First-principles data

Task: estimate the LDA result for MgSnPAs (I212121) (remark: doubtful: it includes the strain energy of another functional's geometry).
Answer: formation energy -0.29 eV/atom

Q: What does r2SCAN+D3(BJ) give for TiWS3Se (R3m, no. 160)?
A: The formation energy is -1.11 eV/atom.

Task: estimate the PBEsol+D3 result for indium gallium aluminum antimonide (In2Ga3Al3Sb8) (P3m1, no. 156) (remark: doubtful: it includes the strain energy of another functional's geometry).
Answer: formation energy -0.08 eV/atom

Q: What does PBEsol give for calcium magnesium lead phosphide (CaMgPb2P4) (I-4, no. 82)?
A: The formation energy is -0.12 eV/atom.

Q: What does LDA give for Na2BeGeSb2 (P3m1, no. 156)?
A: The formation energy is -0.16 eV/atom.

Q: What does r2SCAN+D4 give for LiLa2AgO2S2 (P-4m2, no. 115) (remark: doubtful: it includes the strain energy of another functional's geometry)?
A: The formation energy is -2.56 eV/atom.

Q: What does r2SCAN give for silver thallium manganese telluride (AgTlMnTe2) (F222, no. 22) (remark: doubtful: it includes the strain energy of another functional's geometry)?
A: The formation energy is -0.38 eV/atom.

Q: What does r2SCAN give for intermetallic Ir3Au (P4/mmm, no. 123)?
A: The formation energy is 0.20 eV/atom.